When 1T-PtS2 (P-3m1) is calculated with r2SCAN+rVV10, the lattice constant a is 3.552 Å and the lattice constant c is 5.126 Å. Experiment gives PtS2 (P-3m1) a = 3.543, c = 5.039 Å (Cd(OH)2 type, 293 K, X-ray powder diffraction). We ran PBEsol+DMFT on a slab model of the (001) surface of InRuO4 (about 8 Å thick (on the ordered crystal's own axes), with Se for the outermost O) and found that its largest lasting moment of a d shell in the paramagnet is 0.888 μB, its largest instantaneous moment of a d shell is 1.727 μB and its mass enhancement of the quasiparticles is 1.815. We ran LDA on Cs3RbCd2Sn2Te8 (P222) (remark: doubtful: it includes the strain energy of another functional's geometry) and found that its energy of formation is -0.7 eV/atom. We ran r2SCAN+rVV10 on NiCo3Fe3(110) surface (I4mm) (6.9 Å film) and found that its density of states within about 0.2 eV of the Fermi level is 0.783 states/eV per atom, its spin polarisation near the Fermi level is -63.33 % and its largest spin moment on one atom is 3.223 μB. When TaCrCa2O6 (C2/m) is calculated with r2SCAN (remark: not the ground state), the lattice constant a is 9.418 Å, the lattice constant b is 5.477 Å and the lattice constant c is 5.480 Å. When KLiMgO2 (C2/m) is calculated with MACE-MPA-0+D3(BJ) (machine-learned potential) (remark: without LO-TO splitting), the top optical phonon is 594 cm-1. When a slab model of the (110) surface of SnPd2Ti (about 9 Å thick, with Ni for the outermost Pd) is calculated with PBEsol, the mean distance to the nearest neighbour is 2.559 Å, the height between the outermost atoms is 7.103 Å and the distance from a replaced site to the nearest atom of the rest of the film is 2.470 Å. When ZnHgCdMgS4 (I-4) is calculated with r2SCAN, the elastic Debye temperature is 247.4 K. When Ag5Pd2 (P-1) is calculated with BEEF-vdW, the density of states within about 0.4 eV of the Fermi level is 0.280 states/eV per atom. When Sb substituting for Te (site 1 of 5) in Mg2Cd2ZnTe5 (Cm) (1 in 15) is calculated with r2SCAN+D3(BJ)-ATM, the substitution energy is 2.4 eV. We ran HLE17 on Ba2LaTaO6 (R-3) and found that its calculated widest gap near the Fermi level is 3.475 eV and its calculated gap between filled and empty levels is 3.475 eV. We ran HSE12s on InPtCoHf (R3m) and found that its density of states within about 0.4 eV of the Fermi level is 0.153 states/eV per atom and its largest spin moment on one atom is 1.947 μB.